DFT results

Task: estimate the rev-vdW-DF2 result for the band of the antisymmetric N-C stretch of CH3 bonded to N (2 modes per cell) at the reacting site after the step Hf-O-H* + Hf(NMe2)4 → Hf-O-Hf(NMe2)3* + HNMe2 (earlier: HfCl4 binds at O-H and loses Cl as HCl, then H2O replaces the grafted group's Cl with OH, releasing HCl (three times)) on (101) surface of α-cristobalite SiO₂ with 4.9 Q³ silanols/nm² (1.6 nm² cell) (remark: not checked against measurements; the product may have lower forms).
Answer: absolute IR intensity A per cell (E-field perpendicular to the surface) 11 km/mol

Task: estimate the rev-vdW-DF2 result for the band of the antisymmetric Mo-O stretch of O bonded to Mo and Si (mixed with the Si-O stretch of O bonded to Mo and Si; one mode per cell) at the reacting site after the step O-H* + O-MoO2Cl* → (O)2MoO2* + HCl (earlier: MoO2Cl2 binds at O-H and loses Cl as HCl) on (2×1)-reconstructed Si(100) surface with each dimer capped by one OH and one H and all OH on the same side of the row (1.2 nm² cell) (remark: not checked against measurements; the product may have lower forms).
Answer: absolute IR intensity A per cell (E-field perpendicular to the surface) 0.0 km/mol